Simulation summary

r2SCAN gives Ta₂PdSb₃ (tantalum palladium antimonide) (space group P-4m2, tetragonal) an elastic stiffness constant C33 of 243.3 GPa, an elastic stiffness constant C44 of 55.42 GPa, a Poisson's ratio (Hill) of 0.313, an isotropic aggregate V_P of 4.420 km s⁻¹, an isotropic aggregate V_S of 2.304 km s⁻¹ and an elastic-constant Debye temperature T_D of 281.0 K.

r2SCAN gives Al₂CuAgO₄ (aluminum copper silver oxide) (space group P-6m2, hexagonal) an elastic stiffness constant C33 of 549.5 GPa, an elastic stiffness constant C44 of 23.91 GPa and a Poisson's ratio (Hill) of 0.326.

r2SCAN gives Mg₄STe₃ (space group R3m, rhombohedral) an elastic stiffness constant C33 of 73.66 GPa, an elastic stiffness constant C44 of 12.34 GPa, a Poisson's ratio (Hill) of 0.340, an isotropic aggregate V_P of 4.195 km s⁻¹, an isotropic aggregate V_S of 2.068 km s⁻¹ and an elastic-constant Debye temperature T_D of 220.8 K.

r2SCAN gives MgTi₂B₆ (magnesium titanium boride) (space group P6/mmm, hexagonal) an elastic stiffness constant C33 of 421.7 GPa, an elastic stiffness constant C44 of 190.9 GPa, a Poisson's ratio (Hill) of 0.126, an isotropic aggregate V_P of 11.54 km s⁻¹, an isotropic aggregate V_S of 7.546 km s⁻¹ and an elastic-constant Debye temperature T_D of 1193 K.

PBEsol predicts that La₃Ag₃Si₂Ge (space group P-62m, hexagonal) (constrained to the Gd₃Ag₃Si₂Ge lattice) has an elastic stiffness constant C33 of 196.2 GPa, an elastic stiffness constant C44 of 80.81 GPa, a Poisson's ratio (Hill) of 0.335, an isotropic aggregate V_P of 4.786 km s⁻¹, an isotropic aggregate V_S of 2.386 km s⁻¹ and an elastic-constant Debye temperature T_D of 293.9 K.

PBEsol predicts that Rb₂K₂MgP₂ (rubidium potassium magnesium phosphide) (space group R-3m, rhombohedral) (constrained to the Rb₂K₂CdP₂ lattice) has an elastic stiffness constant C33 of 37.89 GPa, an elastic stiffness constant C44 of 5.02 GPa, a Poisson's ratio (Hill) of 0.307, an isotropic aggregate V_P of 3.496 km s⁻¹, an isotropic aggregate V_S of 1.847 km s⁻¹ and an elastic-constant Debye temperature T_D of 184.2 K.

HSE06 gives SrNi₂SiGe (space group I4mm, tetragonal) an elastic stiffness constant C33 of 79.22 GPa, an elastic stiffness constant C44 of 36.46 GPa, a Poisson's ratio (Hill) of 0.233, an isotropic aggregate V_P of 4.515 km s⁻¹, an isotropic aggregate V_S of 2.664 km s⁻¹ and an elastic-constant Debye temperature T_D of 339.5 K.

PBEsol predicts that the Fe-Pd-Al compound FePd₂Al₃ (space group P4/mmm, tetragonal) has an elastic stiffness constant C33 of 213.9 GPa, an elastic stiffness constant C44 of 102.4 GPa, a Poisson's ratio (Hill) of 0.314, an isotropic aggregate V_P of 6.162 km s⁻¹, an isotropic aggregate V_S of 3.207 km s⁻¹ and an elastic-constant Debye temperature T_D of 452.4 K.

PBEsol gives Ir2RhAl4 (space group R-3m) an elastic stiffness constant C33 of 289.5 GPa, an elastic stiffness constant C44 of 67.79 GPa, a Poisson's ratio (Hill) of 0.313, an isotropic aggregate V_P of 5.561 km s⁻¹, an isotropic aggregate V_S of 2.904 km s⁻¹ and an elastic-constant Debye temperature T_D of 395.0 K.

PBEsol predicts that the Sr-Ba-Au compound SrBa₃Au₄ (space group P3m1, trigonal) (constrained to the SrCa₃Au₄ lattice) has an elastic stiffness constant C33 of 11.32 GPa, an elastic stiffness constant C44 of 14.60 GPa, a Poisson's ratio (Hill) of 0.346, an isotropic aggregate V_P of 2.079 km s⁻¹, an isotropic aggregate V_S of 1.009 km s⁻¹ and an elastic-constant Debye temperature T_D of 110.0 K.

r2SCAN predicts that the Ti-Zr-Co compound Ti₂ZrCo₃ (space group P4/mmm, tetragonal) has an elastic stiffness constant C33 of 328.7 GPa, an elastic stiffness constant C44 of 50.22 GPa, a Poisson's ratio (Hill) of 0.355, an isotropic aggregate V_P of 5.922 km s⁻¹, an isotropic aggregate V_S of 2.809 km s⁻¹ and an elastic-constant Debye temperature T_D of 392.7 K.

PBEsol gives NaUS₄ (sodium uranium sulfide) (space group R-3m, rhombohedral) an elastic stiffness constant C33 of 28.38 GPa, an elastic stiffness constant C44 of 12.87 GPa, a Poisson's ratio (Hill) of 0.310, an isotropic aggregate V_P of 3.621 km s⁻¹, an isotropic aggregate V_S of 1.901 km s⁻¹ and an elastic-constant Debye temperature T_D of 226.0 K.

PBEsol gives Ta6WPd (space group I4/mmm) an elastic stiffness constant C33 of 297.4 GPa, an elastic stiffness constant C44 of 108.1 GPa, a Poisson's ratio (Hill) of 0.330, an isotropic aggregate V_P of 4.524 km s⁻¹, an isotropic aggregate V_S of 2.281 km s⁻¹ and an elastic-constant Debye temperature T_D of 296.2 K.

r2SCAN gives WB2 (space group R-3m) an elastic stiffness constant C33 of 948.7 GPa, an elastic stiffness constant C44 of 301.0 GPa, a Poisson's ratio (Hill) of 0.182, an isotropic aggregate V_P of 7.483 km s⁻¹, an isotropic aggregate V_S of 4.666 km s⁻¹ and an elastic-constant Debye temperature T_D of 721.7 K.

PBEsol predicts that SrY₂F₈ (strontium yttrium fluoride) (space group P4/mmm, tetragonal) has an elastic stiffness constant C33 of 107.9 GPa, an elastic stiffness constant C44 of 30.40 GPa, a Poisson's ratio (Hill) of 0.268, an isotropic aggregate V_P of 5.492 km s⁻¹, an isotropic aggregate V_S of 3.094 km s⁻¹ and an elastic-constant Debye temperature T_D of 413.8 K.

BEEF-vdW predicts that SiBi₄Se₇ (space group P-3m1, trigonal) has an elastic stiffness constant C33 of 18.20 GPa, an elastic stiffness constant C44 of 6.45 GPa and a Poisson's ratio (Hill) of 0.240.